First-principles data

1. Cd$_2$Ni$_7$B$_7$ (Cmcm), compare: mixture: RPBE against the same mixture RPBE formation energy with respect to the mixture of competing phases 35 meV per atom
2. Th$_4$LiSb$_2$Te$_3$ (R-3m), compare: mixture: RPBE against the same mixture RPBE formation energy with respect to the mixture of competing phases 11 meV per atom
3. AgLi$_5$O$_3$ (C2/m), compare: mixture: RPBE against the same mixture RPBE formation energy with respect to the mixture of competing phases 26 meV per atom
4. SmLu2Pd2 (R-3), compare: mixture: RPBE against the same mixture RPBE formation energy with respect to the mixture of competing phases 39 meV per atom
5. Au$_2$Ba (P6/mmm), compare: mixture: RPBE against the same mixture RPBE formation energy with respect to the mixture of competing phases -60 meV per atom
6. MnMo$_2$B$_4$ (Immm), compare: mixture: RPBE against the same mixture RPBE formation energy with respect to the mixture of competing phases 117 meV per atom